Calculated properties

- zinc pyroarsenate (Zn2As2O7) [C2/c]: r²SCAN G 40.8 GPa, Young modulus 106 GPa, Poisson ratio (ν) 0.30, calculated density 4.84 g/cm3, K 80.9 GPa, Ranganathan–Ostoja-Starzewski anisotropy index 0.64
- CaNi2RhB [P4/mmm]: r²SCAN G 69.2 GPa, Young modulus 180 GPa, Poisson ratio (ν) 0.30, calculated density 6.88 g/cm3, K 151 GPa, Ranganathan–Ostoja-Starzewski anisotropy index 0.69
- La3CoSn7 intermetallic [Amm2]: r²SCAN G 37.1 GPa, Young modulus 93.5 GPa, Poisson ratio (ν) 0.26, calculated density 7.38 g/cm3, K 64.2 GPa, Ranganathan–Ostoja-Starzewski anisotropy index 0.21
- niobium trisulfide-I: r2SCAN+rVV10 G 28.1 GPa, Young modulus 70.3 GPa, Poisson ratio (ν) 0.25, calculated density 4.09 g/cm3, K 39.3 GPa, Ranganathan–Ostoja-Starzewski anisotropy index 3.6; vs experiment: density = 4.143 g/cm³ (distorted ZrSe3 type)
- Cs2Cr(NO3)5 [P3221]: r2SCAN+U G 5.4 GPa, Young modulus 14.2 GPa, Poisson ratio (ν) 0.32, calculated density 2.90 g/cm3, K 11.4 GPa, Ranganathan–Ostoja-Starzewski anisotropy index 1.5
- Ta6Mo5Ir [Immm]: r²SCAN G 110 GPa, Young modulus 289 GPa, Poisson ratio (ν) 0.31, calculated density 14.7 g/cm3, K 251 GPa, Ranganathan–Ostoja-Starzewski anisotropy index 0.24
- Ca5Al2N4 (calcium aluminum nitride) [Cmce]: r²SCAN G 52.9 GPa, Young modulus 128 GPa, Poisson ratio (ν) 0.22, calculated density 2.66 g/cm3, K 75.1 GPa, Ranganathan–Ostoja-Starzewski anisotropy index 0.02
- TmCuSi (thulium copper silicide) [P63/mmc]: r²SCAN G 65.3 GPa, Young modulus 163 GPa, Poisson ratio (ν) 0.24, calculated density 8.14 g/cm3, K 101 GPa, Ranganathan–Ostoja-Starzewski anisotropy index 0.69
- SrSnS3 (strontium tin sulfide) [R-3]: r2SCAN+rVV10 G 20.0 GPa, Young modulus 53.9 GPa, Poisson ratio (ν) 0.35, calculated density 3.92 g/cm3, K 57.6 GPa, Ranganathan–Ostoja-Starzewski anisotropy index 1.1
- Co7Pt intermetallic [Fm-3m]: r²SCAN G 100 GPa, Young modulus 259 GPa, Poisson ratio (ν) 0.29, calculated density 10.9 g/cm3, K 209 GPa, Ranganathan–Ostoja-Starzewski anisotropy index 1.2
- NiPdPtGa intermetallic [Pmmm]: r²SCAN G 77.6 GPa, Young modulus 206 GPa, Poisson ratio (ν) 0.33, calculated density 13.1 g/cm3, K 201 GPa, Ranganathan–Ostoja-Starzewski anisotropy index 0.61
- SrMgInSn2 intermetallic [I-4m2]: r²SCAN G 9.3 GPa, Young modulus 25.9 GPa, Poisson ratio (ν) 0.40, calculated density 5.32 g/cm3, K 41.7 GPa, Ranganathan–Ostoja-Starzewski anisotropy index 4.6
- Cu2ZnSnSe3S [Cm]: r²SCAN G 27.8 GPa, Young modulus 73.4 GPa, Poisson ratio (ν) 0.32, calculated density 5.42 g/cm3, K 67.2 GPa, Ranganathan–Ostoja-Starzewski anisotropy index 0.89
- RuRhPt2 intermetallic [P4mm]: r²SCAN G 135 GPa, Young modulus 351 GPa, Poisson ratio (ν) 0.30, calculated density 17.1 g/cm3, K 288 GPa, Ranganathan–Ostoja-Starzewski anisotropy index 0.20
- HfWMn4 intermetallic [F-43m]: r²SCAN G 89.7 GPa, Young modulus 213 GPa, Poisson ratio (ν) 0.19, calculated density 11 g/cm3, K 115 GPa, Ranganathan–Ostoja-Starzewski anisotropy index 0.02
- Er4Sb3 (erbium antimonide) [I-43d]: r2SCAN+rVV10 G 35.5 GPa, Young modulus 92.4 GPa, Poisson ratio (ν) 0.30, calculated density 9.33 g/cm3, K 77.4 GPa, Ranganathan–Ostoja-Starzewski anisotropy index 0.24
- Ti3Ta2Co2 intermetallic [C2/m]: r²SCAN G 48.1 GPa, Young modulus 131 GPa, Poisson ratio (ν) 0.37, calculated density 9.65 g/cm3, K 163 GPa, Ranganathan–Ostoja-Starzewski anisotropy index 2.2
- CaZn(TeO3)2 [C2/c]: r2SCAN+rVV10 G 15.5 GPa, Young modulus 39.8 GPa, Poisson ratio (ν) 0.29, calculated density 4.50 g/cm3, K 24.4 GPa, Ranganathan–Ostoja-Starzewski anisotropy index 2.2
- SrPd intermetallic [Cmcm]: r²SCAN G 20.8 GPa, Young modulus 53.6 GPa, Poisson ratio (ν) 0.29, calculated density 5.94 g/cm3, K 42.6 GPa, Ranganathan–Ostoja-Starzewski anisotropy index 0.32
- Ta4NiSi (tantalum nickel silicide) [I422]: r²SCAN G 133 GPa, Young modulus 335 GPa, Poisson ratio (ν) 0.26, calculated density 14.2 g/cm3, K 232 GPa, Ranganathan–Ostoja-Starzewski anisotropy index 0.05
- In5As3Se3 [Pmm2]: r2SCAN+rVV10 G 17.2 GPa, Young modulus 45.1 GPa, Poisson ratio (ν) 0.31, calculated density 5.39 g/cm3, K 38.8 GPa, Ranganathan–Ostoja-Starzewski anisotropy index 2.0
- Tl2Au4S3 (thallium gold sulfide) [Pmmn]: r²SCAN G 9.7 GPa, Young modulus 26.0 GPa, Poisson ratio (ν) 0.34, calculated density 9.69 g/cm3, K 26.5 GPa, Ranganathan–Ostoja-Starzewski anisotropy index 0.64
- ZrTi2Ni3PdAs4 [Pm]: r²SCAN G 64.7 GPa, Young modulus 169 GPa, Poisson ratio (ν) 0.30, calculated density 7.42 g/cm3, K 143 GPa, Ranganathan–Ostoja-Starzewski anisotropy index 0.10
- C7H7NO5U [P-1]: r2SCAN+rVV10 G 10.9 GPa, Young modulus 27.3 GPa, Poisson ratio (ν) 0.26, calculated density 3.27 g/cm3, K 16.4 GPa, Ranganathan–Ostoja-Starzewski anisotropy index 2.7